DFT results

| Formula | Space group | System | Theory | Remark | Result | measured |
|---|---|---|---|---|---|---|
| Ta2GaC MAX phase | P63/mmc | (10-10) surface, 13.4 Å film | PBEsol | - | near-Fermi-level density of states (DOS, window half-width ≈ 0.2 eV) 0.433 states/eV per atom | - |
| tetragonal ordered Sn0.5Ge0.5O2 | I41/a | (001) facet, 10.7 Å thick film | MS2 | doubtful: it includes the strain energy of another functional's geometry | surface formation energy 0.79 J/m² | - |
| wurtzite beryllium telluride | P63mc | (11-20) facet, 12.0 Å thick film | HSE06 | - | calculated minimum direct band gap 3.033 eV | bulk BeTe (F-43m): smallest direct gap 4.2 eV |
| α-quartz SiO2 | P3221 | - | PBE | - | heat of formation -2.69 eV atom⁻¹ | formation enthalpy -910.94 kJ/mol (alpha quartz) |
| periclase (magnesia) | - | (001) facet, 12.6 Å thick film | PBE+D3(BJ) | - | E_vac − E_CBM 1.53 eV | MgO (Fm-3m): electron affinity 0.85 eV |
| orthorhombic iron monoboride | Pnma | (001) facet, 5.9 Å thick film | PBEsol | - | near-Fermi-level density of states (DOS, window half-width ≈ 0.2 eV) 0.597 states/eV per atom; DOS spin polarization near EF -50.78 %; maximum site-projected spin moment 1.903 μB | - |
| triclinic elemental silicon | P-1 | neutral V_{Si} defect (site 1 of 4), 32-atom cell, μi = μi(pure element) | PBEsol | - | E_form 2.85 eV | - |
| SnSi5C2 | Cm | (010) surface, 3.6 Å film | PBE | - | surface formation energy 0.82 J/m² | - |
| monoclinic Mo2S6Zr | Cm | free-standing 2D crystal, number of layers: 2 | SCAN | - | near-Fermi-level density of states (DOS, window half-width ≈ 0.2 eV) 0.531 states/eV per atom | - |
| orthorhombic NbV | Cmmm | (010) facet, 13.9 Å thick film | PBEsol | doubtful: it includes the strain energy of another functional's geometry | surface formation energy 2.44 J/m² | - |
| trigonal Ga3N2P | P3m1 | Si_{Ga} defect (site 3 of 6), 1 out of 18 | PBEsol | - | substitution energy E_sub -0.16 eV | - |
| trigonal CCr2NTi4 | P-3m1 | neutral V_{N} defect, 32-atom cell, μi = μi(pure element) | PET-OMat-S (machine-learned potential) | - | E_form 3.73 eV | - |